First-principles data

one adsorbed Au atom on an Cu(100) substrate | r2SCAN+rVV10 | distance to the nearest Cu atom (at its lowest site): 2.53 Å | height above the clean surface's outermost atom (at its lowest site): 1.80 Å | Bader charge (at its lowest site): -0.40 e | magnitude of its Hirshfeld spin moment (at its lowest site): 0.00 μB